When KLi4Ag3Cl12 in Im-3, no. 204 is calculated with HSE, the calculated band-gap energy is 0.0 eV.
We ran r²SCAN on Y3Cu4Ga2 in C2/m, no. 12 and found that its elastic stiffness C11 is 141 GPa, its elastic stiffness C12 is 66.5 GPa, its elastic stiffness C13 is 57.8 GPa, its elastic stiffness C22 is 159 GPa, its elastic stiffness C23 is 64.7 GPa and its elastic stiffness C33 is 125 GPa.
When Mo3Al4Ge2 in C2 is calculated with r²SCAN, the avg. Bader vol. (Mo) is 21.1 Å^3, the avg. Bader vol. (Al) is 8.9 Å^3 and the avg. Bader vol. (Ge) is 18.2 Å^3.
We ran r²SCAN on IrZn4 in Im-3m, no. 229 and found that its atomic volume is 19 Å³ per atom.